First-principles data

Crystal & Space group & Case & Method & Work function φ [eV] \\
\hline
NaCr4N4 & No. 87 & (130) facet & r²SCAN & 3.40 \\